Computed values

[DFT (PBEsol)] pyrite-type RuS2 (space group Pa-3), at 3 GPa (remark: without LO-TO splitting): highest phonon wavenumber at q = 0 (without LO–TO splitting) = 447 cm-1